DFT results

Q: What does r²SCAN+rVV10 on rescaled r²SCAN geometries give for iodine trapped by the copper vacancy in intermetallic CuAl$_2$ (space group I4/mcm) (I coordination: 3 Cu + 10 Al, one Al atom shifted from Al site to Cu site) (remark: not checked against measurements; the small cell strains the interstitial, raising its energy)?
A: The binding energy of interstitial I to the vacancy (positive if they attract, without zero-point energy) is 2.22 eV and the binding energy of interstitial I to the vacancy (positive if they attract, with zero-point energy from r2SCAN) is 2.23 eV.